Within MGGAC, a (110) film of MgTi2Mo (about 9 Å thick (on the ordered crystal's own axes), with Ag for the outermost Mg) is found to have a work function Φ of 4.3 eV. Within MACE-MPA-0 (machine-learned potential), HgMg2Se3 in Cc is found to have a heat of formation of -0.9 eV per atom. Within SevenNet-l3i5 (machine-learned potential), a neutral strontium-on-indium antisite defect (14-fold site) in In5Sr in P6/mmm (36-atom cell, Sr-rich) is found to have an E_f of -1.3 eV. Within SevenNet-0 (machine-learned potential), a (010)-oriented surface of RuVO3 in P-1 (16.9 Å film) is found to have a surface energy of 1.8 J/m2.